Crystal	Symmetry	Theory	Result
IrAlBr6	C2, No. 5	r2SCAN+rVV10	electron mass (at 3° from [101]) 1.2 m_e; electron mass (along b) 2.6 m_e; electron mass (at 4° from [10−1]) 13 m_e
perovskite holmium manganite	-	r2SCAN+U	electron mass (along b) 0.74 m_e; electron mass (along c) 3.3 m_e; electron mass (along a) 3.6 m_e